{"formula": "Ca2P2Se6", "sg": "P21/c", "xc": "DFT-r2SCAN", "magnetization M [μB/atom]": 0.0}
{"formula": "CeZrSb", "sg": "I4/mmm", "xc": "r2SCAN+rVV10", "magnetization M [μB/atom]": 0.0}
{"formula": "CsCaPO4", "sg": "R3", "xc": "r2SCAN+rVV10", "magnetization M [μB/atom]": 0.0}
{"formula": "B2 VMn", "xc": "r2SCAN+rVV10", "magnetization M [μB/atom]": 0.1}
{"formula": "CaZn2P2", "sg": "P-3m1", "xc": "r2SCAN+rVV10", "magnetization M [μB/atom]": 0.0}
{"formula": "HgIn2S4 thiospinel", "xc": "r2SCAN+rVV10", "magnetization M [μB/atom]": 0.0}
{"formula": "Na2Y3Au4", "sg": "I4/mmm", "xc": "r2SCAN+rVV10", "magnetization M [μB/atom]": 0.0}
{"formula": "NaCuO2", "sg": "C2/m", "xc": "DFT-r2SCAN", "magnetization M [μB/atom]": 0.0}